compound, space group, case, method, remark, orientationally averaged effective hole mass (harmonic average) [m_0]
GaB4P5, Cm, +1.2% biaxial strain in the (001) plane, LAK, -, 0.320
β-Sn3N4, P63/m, -, r²SCAN, doubtful, 2.738
InMg2AgSe4, Cm, -, PBE, doubtful: the gap is so narrow that the bands may be inverted, 0.733
SbFeO3, P4mm, -, rev-vdW-DF2, doubtful, 2.583